{"formula": "Sr2PtCd3Ga4", "sg": "P-4m2", "case": "on the lattice of Sr2PtZn3Ga4", "xc": "DFT-PBEsol", "near-Fermi-level density of states (DOS, window half-width ≈ 0.2 eV) [states/eV per atom]": 0.418}
{"formula": "V₅Ga₄", "sg": "I4/mmm", "case": "in the unit cell of V₅Al₄", "xc": "MS-PBEl", "near-Fermi-level density of states (DOS, window half-width ≈ 0.2 eV) [states/eV per atom]": 0.479}
{"formula": "Sn₂ZnBi₂", "sg": "I4/mmm", "xc": "DFT-r2SCAN", "near-Fermi-level density of states (DOS, window half-width ≈ 0.2 eV) [states/eV per atom]": 0.495}
{"formula": "NbIrGa5", "sg": "P4/mmm", "case": "at 5 GPa", "xc": "DFT-PBEsol", "near-Fermi-level density of states (DOS, window half-width ≈ 0.2 eV) [states/eV per atom]": 0.461}
{"formula": "La₃Au₂", "sg": "I4/mmm", "xc": "DFT-HSE06", "remark": "doubtful: it relaxed to a cell whose proportions differ from the given one's by over 8%", "near-Fermi-level density of states (DOS, window half-width ≈ 0.2 eV) [states/eV per atom]": 0.843}
{"formula": "1T-NbTe2", "sg": "P-3m1", "xc": "DFT-r2SCAN", "near-Fermi-level density of states (DOS, window half-width ≈ 0.2 eV) [states/eV per atom]": 0.617, "⟨v_F⟩ [10⁵ m/s]": 4.637}
{"formula": "TiW₄", "sg": "I4/m", "xc": "optPBE-vdW", "near-Fermi-level density of states (DOS, window half-width ≈ 0.2 eV) [states/eV per atom]": 0.567}
{"formula": "PtTiGeSi", "sg": "P4mm", "xc": "DFT-PBEsol", "near-Fermi-level density of states (DOS, window half-width ≈ 0.2 eV) [states/eV per atom]": 0.704, "⟨v_F⟩ [10⁵ m/s]": 4.057, "G_VRH [GPa]": 48.79, "Hill-averaged Young's modulus [GPa]": 132.7, "C11 [GPa]": 168.1, "C12 [GPa]": 151.0}